Ba3SrMg8 [R3m] / r²SCAN / ħω_p 3.04 eV / rms electron group velocity at E_F 3.35 ×10⁵ m/s / electrical resistivity times electron MFP 19.9 ×10⁻¹⁶ Ω m² / min. plasma freq. 2.84 eV / maximum plasma frequency 3.13 eV / ρλ along the most favorable axis 18.9 ×10⁻¹⁶ Ω m²
Rb2UPuSe4 [P2/m] / r2SCAN+rVV10 / ħω_p 0.76 eV / rms electron group velocity at E_F 1.48 ×10⁵ m/s / electrical resistivity times electron MFP 159 ×10⁻¹⁶ Ω m² / min. plasma freq. 0.07 eV / maximum plasma frequency 1.28 eV / ρλ along the most favorable axis 64.4 ×10⁻¹⁶ Ω m²
BaPd2Si [Pnma] / r²SCAN / ħω_p 1.76 eV / rms electron group velocity at E_F 3.24 ×10⁵ m/s / electrical resistivity times electron MFP 55.5 ×10⁻¹⁶ Ω m² / min. plasma freq. 1.42 eV / maximum plasma frequency 2.29 eV / ρλ along the most favorable axis 34.8 ×10⁻¹⁶ Ω m²
Sr3Mg2Bi4 [C2/m] / r2SCAN+rVV10 / ħω_p 1.56 eV / rms electron group velocity at E_F 4.33 ×10⁵ m/s / electrical resistivity times electron MFP 95.6 ×10⁻¹⁶ Ω m² / min. plasma freq. 0.78 eV / maximum plasma frequency 2.04 eV / ρλ along the most favorable axis 60.4 ×10⁻¹⁶ Ω m²